Calculated properties

DFT (r2SCAN) gives AgZn2In2 (space group C2/c) a mean Bader charge (Ag) of -0.33 e, a mean Bader charge (Zn) of -0.04 e and a mean Bader charge (In) of 0.20 e.
DFT (r2SCAN) predicts that IrPt3 (space group R-3m) has a mean Bader basin volume (Ir) of 14.6 Å³ and a mean Bader basin volume (Pt) of 15.1 Å³.
DFT (r2SCAN) gives SrCuO2(O2) (space group P-1) a net moment of 0.00 μB/atom.
r2SCAN+rVV10 predicts that K4Ac3PaS8 (space group R-3m) has a states at Fermi level with spin-orbit coupling of 0.33 per eV per atom.
r2SCAN+rVV10 shifted to the HSE06 gap gives SrCeBr6 (space group C2/c) a refractive index at long wavelengths of 1.89, an electronic permittivity of 3.56, a refractive index at 589 nm of 2.01, a birefringence at long wavelengths of 0.027, a birefringence at 589 nm of 0.035 and an onset of direct absorption at 1 per μm of 2.76 eV.
hybrid DFT (HSE06) gives La2Pt3SnGe4 (space group P-4m2) a computed band gap of 0.00 eV.
DFT (r2SCAN) gives Sc2CoCuGa4 (space group Amm2) an elastic constant (C11) of 177 GPa, an elastic constant (C12) of 107 GPa, an elastic constant (C13) of 61.5 GPa, an elastic constant (C22) of 204 GPa, an elastic constant (C23) of 63.2 GPa and an elastic constant (C33) of 196 GPa.
r2SCAN+rVV10 predicts that Cs3UPu2S6 (space group C2/m) has a volume of 30.2 Å³/atom.
r2SCAN shifted to the HSE06 gap predicts that Ag7PSe6 (space group P213) has a direct absorption at 589 nm of 5.4 per μm and an efficiency of an ideal solar cell 0.5 μm thick by direct absorption of 30.7 %.
DFT (r2SCAN) predicts that Zr2IrAl3 (space group P63/mmc) has an absorption of a small sphere in water (400 to 700 nm) of 14 μm²/μm³ and an absorption of a small sphere in water (700 to 1350 nm) of 4.7 μm²/μm³.
r2SCAN+rVV10 gives Ba3Zr2S7 (space group Cmmm) an electron mass (along c) of 0.19 m_e and an electron mass (along a) of 0.21 m_e.
r2SCAN+rVV10 gives BaGdCuTeSe2 (space group Cmcm) a net moment of 0.00 μB/atom.
r2SCAN+rVV10 predicts that Cs2NaAlAs2 (space group Ibam) has an electron density of states mass of 0.66 m_e, an effective density of conduction states at 300 K of 1.3e+19 per cm³, a distance to the next conduction band of 0.09 eV, a hole mass of 2.1 m_e, a hole density of states mass of 3.7 m_e and an effective density of valence states at 300 K of 1.8e+20 per cm³.
r2SCAN+rVV10 predicts that C5H5AgO4 (space group P21) has an electron density of states mass of 5.7 m_e, an effective density of conduction states at 300 K of 3.4e+20 per cm³, a distance to the next conduction band of 0.01 eV, a hole mass of 4.9 m_e, a hole density of states mass of 11 m_e and an effective density of valence states at 300 K of 9.7e+20 per cm³.
DFT (r2SCAN) gives ZrIrGa4 (space group Cmcm) a resistivity times mean free path along worst axis of 31.3 ×10⁻¹⁶ Ω m².
r2SCAN+U shifted to the HSE06 gap predicts that K2FeCl2F2 (space group C2/m) has an onset of direct absorption at 1 per μm of 4.75 eV, a computed onset above band gap of 0.50 eV, an onset of direct absorption at 10 per μm of 6.58 eV, a direct absorption at 589 nm of 0.00 per μm and an efficiency of an ideal solar cell 0.5 μm thick by direct absorption of 0.0 %.
DFT (r2SCAN) gives Ce2Sc2Si2C (space group I4/mmm) a volume of 22.1 Å³/atom.
r2SCAN shifted to the HSE06 gap + SOC gives Hf2Pd2InBi (space group I-42d) a refractive index at 589 nm (across c) of 4.80 and a refractive index at 589 nm (along c) of 5.01.
r2SCAN+U gives MgNiCo2O6 (space group P-1) a mean electron mass of 9.50 m_e.
r2SCAN+rVV10 gives CsLaIn2Br6 (space group R3) a nearest neighbours (La–Br) of 2.93 Å, a nearest neighbours (In–Br) of 3.10 Å and a nearest neighbours (Cs–Br) of 3.47 Å.
DFT (r2SCAN) gives Ca2Pt2Si (space group C2/c) a mean Bader basin volume (Ca) of 13.8 Å³, a mean Bader basin volume (Pt) of 28.4 Å³ and a mean Bader basin volume (Si) of 19.0 Å³.
DFT (r2SCAN) gives CaY2Ag (space group P4mm) a mean Bader basin volume (Ca) of 18.1 Å³, a mean Bader basin volume (Y) of 32.3 Å³ and a mean Bader basin volume (Ag) of 36.5 Å³.
DFT (r2SCAN) gives BaAu2In (space group P63/mmc) a field gradient Vzz (Ba) of -9.15 ×10²¹ V/m², a field gradient's asymmetry (Ba) of 0.00, a quadrupole coupling size (Ba) of 52.2 MHz, a highest NQR line (Ba) of 26.1 MHz, a field gradient Vzz (In) of 12.6 ×10²¹ V/m² and a field gradient's asymmetry (In) of 0.00.
DFT (r2SCAN) predicts that La3Mg2Au3In (space group Amm2) has a unscreened plasma energy of free electrons of 3.18 eV, a least unscreened plasma energy over polarisations of 2.32 eV, a lowest plasmon of 11.44 eV, a plasmonic quality −ε1/ε2 at 633 nm of 0.33, a sunlight absorbed by an opaque piece of 39 % and a daylight through a 10 nm film of 26 %.